Calculated properties

formula	symmetry	system	theory	remark	surface energy [J/m²]
ordered GaP0.4As0.2Sb0.4 (100)	#44	8.1 Å thick film	WC	doubtful: it includes the strain energy of another functional's geometry	0.64
SnTe5	P2/m	(100) surface, 21.9 Å film	PET-MAD-S 1.6 (machine-learned potential)	-	0.27
RuRhAl2	Fm-3m	(110) surface, 6.3 Å film	MACE-MPA-0 (machine-learned potential)	-	2.25
BrCuO2Sr2 (11-20)	#166	4.0 Å thick film	PBEsol+U+D3	doubtful: it includes the strain energy of another functional's geometry	0.83
Ir5Ta (100)	#65	7.7 Å thick film	r2SCAN	-	3.41
CaMgAl	P-62m	(10-10) surface, 20.3 Å film	r2SCAN	-	0.96
CaGaPt2Si (100)	#129	8.3 Å thick film	PET-MAD-S 1.6 (machine-learned potential)	-	1.06
WCr2	P63/mmc	(10-10) surface, 8.2 Å film	HSE06	doubtful: it includes the strain energy of another functional's geometry	3.49